DFT results

3C-SiC(001)–MgCu2 interface by r2SCAN meta-GGA => interface energy 1.92 J/m²
Si(111)–Ti5Si3 interface, with segregated Ir by r2SCAN meta-GGA => interface energy 0.40 J/m²
Sc on InGaAs2(110) by r2SCAN meta-GGA => interface energy -2.84 J/m²
IrSi on β-Ga2O3(100) by r2SCAN meta-GGA => interface energy 1.11 J/m²
Si(110)–Pt2Ga3 interface by r2SCAN meta-GGA => interface energy 0.53 J/m²
4H-SiC(000-1)–IrO2 interface by r2SCAN meta-GGA => interface energy -3.69 J/m²
Cu2As on Ga2AsP(001) by r2SCAN meta-GGA => interface energy 0.45 J/m²
Si(001)–Ru2Si interface, with segregated Zn by r2SCAN meta-GGA => interface energy -0.18 J/m²
3C-SiC(001)–TiNi2Ga interface by r2SCAN meta-GGA => interface energy 1.04 J/m²
ScIn3 on diamond(001) by r2SCAN meta-GGA => interface energy 3.75 J/m²
NiGe on β-Ga2O3(100) by r2SCAN meta-GGA => interface energy 1.96 J/m²
Si(001)–Pt interface by r2SCAN meta-GGA => interface energy -4.23 J/m²